Computed values

| crystal | method | remark | result |
|---|---|---|---|
| R-3m Sr3V2O8(0001) on Pnna BiNbO4(010) | r2SCAN+rVV10 with HSE06 band edges | - | valence band lineup (Sr$_{3}$V$_{2}$O$_{8}$ measured from BiNbO$_{4}$) 0.0201 eV; conduction band lineup (Sr$_{3}$V$_{2}$O$_{8}$ measured from BiNbO$_{4}$) 1.11 eV |
| film of Ta$_{3}$N$_{5}$(001) on BaF$_{2}$(110) | r2SCAN+rVV10 with HSE06 band edges | - | valence band lineup (Ta$_{3}$N$_{5}$ measured from BaF$_{2}$) 4.89 eV; conduction band lineup (Ta$_{3}$N$_{5}$ measured from BaF$_{2}$) -1.71 eV |
| film of InGaAs$_{2}$(112) [zincblende (110)] on Tm$_{2}$O$_{3}$(110) | r2SCAN+rVV10 with HSE06 band edges | 4f levels left out | valence band lineup (InGaAs$_{2}$ measured from Tm$_{2}$O$_{3}$) 2.68 eV; conduction band lineup (InGaAs$_{2}$ measured from Tm$_{2}$O$_{3}$) -2.41 eV |
| film of CaHBr(001) on CuGaSe$_{2}$(101), coincidence cell 2 | r2SCAN+rVV10 with HSE06 band edges | - | valence band lineup (CaHBr measured from CuGaSe$_{2}$) -1.93 eV; conduction band lineup (CaHBr measured from CuGaSe$_{2}$) 1.86 eV |
| film of Ca$_{2}$Ta$_{2}$O$_{7}$(110) on Ba$_{3}$MgNb$_{2}$O$_{9}$(11$\bar{2}$0) | r2SCAN+rVV10 with HSE06 band edges | - | valence band lineup (Ca$_{2}$Ta$_{2}$O$_{7}$ measured from Ba$_{3}$MgNb$_{2}$O$_{9}$) 1.31 eV; conduction band lineup (Ca$_{2}$Ta$_{2}$O$_{7}$ measured from Ba$_{3}$MgNb$_{2}$O$_{9}$) 0.761 eV |
| film of Ar(100) on MgS(100) | r2SCAN+rVV10 with HSE06 band edges | - | valence band lineup (Ar measured from MgS) -5.35 eV; conduction band lineup (Ar measured from MgS) 1.23 eV |
| film of BaSiN$_{2}$(010) on Rb$_{2}$PtS$_{2}$(001) | r2SCAN+rVV10 with HSE06 band edges | - | valence band lineup (BaSiN$_{2}$ measured from Rb$_{2}$PtS$_{2}$) 1.19 eV; conduction band lineup (BaSiN$_{2}$ measured from Rb$_{2}$PtS$_{2}$) 2.92 eV |
| film of NaBr(100) on SnF$_{3}$(100) | r2SCAN+rVV10 with HSE06 band edges | - | valence band lineup (NaBr measured from SnF$_{3}$) 0.937 eV; conduction band lineup (NaBr measured from SnF$_{3}$) 2.30 eV |
| rhombohedral LiCoO2(0001) grown on trigonal SiO2(10-11), fit 3 | r2SCAN+rVV10 with HSE06 band edges | - | valence band lineup (LiCoO$_{2}$ measured from SiO$_{2}$) 3.54 eV; conduction band lineup (LiCoO$_{2}$ measured from SiO$_{2}$) -0.0671 eV |
| Fm-3m LaP(100) on Ibam SiS2(010) | r2SCAN+rVV10 with HSE06 band edges | - | valence band lineup (LaP measured from SiS$_{2}$) 2.77 eV; conduction band lineup (LaP measured from SiS$_{2}$) -1.03 eV |
| Fm-3m CaTe(100) on I-42d CuGaS2(110) | r2SCAN+rVV10 with HSE06 band edges | - | valence band lineup (CaTe measured from CuGaS$_{2}$) 0.327 eV; conduction band lineup (CaTe measured from CuGaS$_{2}$) 0.168 eV |
| film of SrCaSi(001) on HfO$_{2}$(010) (Pbca) | r2SCAN+rVV10 with HSE06 band edges | - | valence band lineup (SrCaSi measured from HfO$_{2}$) 4.22 eV; conduction band lineup (SrCaSi measured from HfO$_{2}$) -0.944 eV |